First-principles data

Zr2InN MAX phase by DFT (r2SCAN) → crystal density 7.40 g/cm³, decomposition energy ΔEd (compound minus competing phases) -18 meV per atom, cohesive energy Ec 5.87 eV/atom, N(EF) 0.40 per eV per atom; vs observed: density = 7.53 g/cm³ (theoretical density from lattice parameters)
In(101)/tetragonal zirconia-structured HfO2(001) by r2SCAN+rVV10 (remark: this method failed a lab check: a work of adhesion's change between two substrates) → W_sep 0.430 J/m², work of adhesion Wad (at most 2γ_metal) 0.425 J/m², equilibrium wetting angle θeq 100 deg
Ir(111) on Sr-ended SrSnO3(010) (orthorhombic perovskite structure) by r2SCAN+rVV10 with HSE06 band edges → Schottky barrier to the conduction band 1.17 eV
InAs(001) covered by WSi2 by r2SCAN with HSE06 band edges (remark: this method failed a lab check: a barrier's change between two contacts on one III–V crystal; this method failed a lab check: a barrier's change between two nitrides or other such compounds on Si or Ge) → Schottky barrier to the conduction band -0.280 eV, Schottky barrier to the valence band 0.529 eV